DFT results

DFT (PBEsol) predicts that LaAuGa₆ (space group P4/mmm) has a volume of 19.5 Å³ per atom.
rVV10 predicts that CdAsI (space group P21/m) (+1.5% biaxial strain in the (001) plane) has a volume of 35.1 Å³ per atom.
DFT (PBEsol) predicts that NaCuZrTe₃ (space group Cmcm) has a volume of 25.8 Å³ per atom.
PET-MAD-S 1.6 (machine-learned potential) predicts that GaAl₃N₂P₂ (space group P3m1) has a volume of 15.2 Å³ per atom.